HISS predicts that an O vacancy near the interface of HfO2/SiO2 on Si0.75Ge0.25(001) strained to Si (0.3 Å into the Si0.75Ge0.25 from interface 1, the upper (001) face of Si0.75Ge0.25 against SiO2, total charge 0, reaction: Si-Si + H2O → Si-OH + H-Si) (remark: one path at one site in one model; the molecule starts bonded to another atom; not checked against measurements) has an energy change from the isolated neutral site and gaseous H2O to the initial state of -1.58 eV. DFT-r2SCAN predicts that a regular Si-N bond near the interface of nitrided SiO2 on the polar faces of 4H-SiC (1.2 Å into the 4H-SiC from interface 2, the C face, (000-1), of 4H-SiC against nitrided SiO2, total charge 0, reaction: among the atoms of Si-N + H2O, a step that breaks O-H and forms N-H and Si-O) (remark: one path at one site in one model; not checked against measurements) has an energy change from the isolated neutral site and gaseous H2O to the initial state of 0.92 eV and an E_FS − E(site⁰) − E(H2O, gas) of 1.06 eV. DFT-r2SCAN predicts that regular Si–O bond near the interface between amorphous SiO2 and amorphous Al2O3 on top of it (0.4 Å into the amorphous Al2O3 from interface 1, total charge 0, reaction: Si-O + H2O → Si-OH + H-O) (remark: one path at one site in one model; not checked against measurements) has an energy change from the isolated neutral site and gaseous H2O to the initial state of -0.82 eV, a transition-state energy relative to the isolated neutral site and gas-phase H2O of 1.82 eV and an E_FS − E(site⁰) − E(H2O, gas) of -0.08 eV.